hexagonal Fe3Sc5O12 in P-6m2 | r2SCAN | spin-spiral rotation angle per unit length: 720 ° per nm | spin-spiral period length 2π/q: 5 angstrom | deviation from collinearity of the nearest mutually rotated spins in the spin spiral: 60 °